Simulation summary

| Compound | Space group | Theory | Remark | Result |
|---|---|---|---|---|
| Ga₃Al₂P₃As₂ | Imm2, #44 | r2SCAN | - | mh* (harmonic average over directions) 0.259 m_e |
| Mg₂Cd₂Se₃S | Imm2, #44 | PBEsol | doubtful: the gap is so narrow that the bands may be inverted | mh* (harmonic average over directions) 0.395 m_e |
| Sr₄CaCdO₆ | C2/m, #12 | AM05 | doubtful | mh* (harmonic average over directions) 1.755 m_e |
| GaB₂AlN₃As | Pm, #6 | r2SCAN | - | mh* (harmonic average over directions) 0.388 m_e; largest normal-mode wavenumber at the simulation cell's Brillouin-zone center 939.1 cm^-1 |
| SrCaAuP | F-43m, #216 | TASK | - | mh* (harmonic average over directions) 0.185 m_e |
| Mg₂ScTaO₆ | R3, #146 | r2SCAN | - | mh* (harmonic average over directions) 2.138 m_e |
| Al2SSe2 | C2/m | rMGGAC | - | mh* (harmonic average over directions) 1.091 m_e |
| CdBe₆S₇ | R3m, #160 | r2SCAN+rVV10 | - | mh* (harmonic average over directions) 0.740 m_e |